Computed values

We ran DFT-r2SCAN on amorphous Sn<sub>0.72</sub>Zn<sub>0.28</sub>O<sub>1.72</sub> (remark: a learned potential made the glass) and found that its static dielectric constant ε<sub>0</sub> is 15.4.
When amorphous Hf<sub>0.47</sub>Al<sub>0.31</sub>Si<sub>0.22</sub>O<sub>1.845</sub> is calculated with DFT-r2SCAN (remark: a learned potential made the glass), the static dielectric constant ε<sub>0</sub> is 12.0.
We ran DFT-r2SCAN on amorphous SiYO<sub>x</sub>N<sub>y</sub> (Si:Y = 82:18, O:N = 61:39) (remark: a learned potential made the glass) and found that its static dielectric constant ε<sub>0</sub> is 8.04.
We ran DFT-r2SCAN on amorphous Ge<sub>10</sub>Se<sub>53</sub>Si<sub>37</sub> (remark: a learned potential made the glass) and found that its static dielectric constant ε<sub>0</sub> is 8.50.
We ran DFT-r2SCAN on amorphous Zn<sub>0.77</sub>Zr<sub>0.23</sub>O<sub>1.23</sub> (remark: a learned potential made the glass) and found that its static dielectric constant ε<sub>0</sub> is 15.7.
When amorphous Si84Mg16 oxynitride with 49% N is calculated with DFT-r2SCAN (remark: a learned potential made the glass), the static dielectric constant ε<sub>0</sub> is 7.32.
We ran DFT-r2SCAN on amorphous Hf<sub>0.31</sub>Zr<sub>0.24</sub>Mg<sub>0.23</sub>Al<sub>0.22</sub>O<sub>1.66</sub> (remark: a learned potential made the glass) and found that its static dielectric constant ε<sub>0</sub> is 16.2.
We ran DFT-r2SCAN on amorphous As40Ge29Te31 (remark: a learned potential made the glass) and found that its static dielectric constant ε<sub>0</sub> is 20.6.
When amorphous SiSrO<sub>x</sub>N<sub>y</sub> (Si:Sr = 76:24, O:N = 45:55) is calculated with DFT-r2SCAN (remark: a learned potential made the glass), the static dielectric constant ε<sub>0</sub> is 8.98.
When amorphous Si68B24Al8 oxynitride with 42% N is calculated with DFT-r2SCAN (remark: a learned potential made the glass), the static dielectric constant ε<sub>0</sub> is 5.40.
When amorphous Ge<sub>26</sub>S<sub>7</sub>Se<sub>32</sub>Te<sub>35</sub> is calculated with DFT-r2SCAN (remark: a learned potential made the glass), the static dielectric constant ε<sub>0</sub> is 16.9.
We ran DFT-r2SCAN on amorphous B<sub>0.69</sub>Ca<sub>0.31</sub>O<sub>1.345</sub> (remark: a learned potential made the glass) and found that its static dielectric constant ε<sub>0</sub> is 7.44.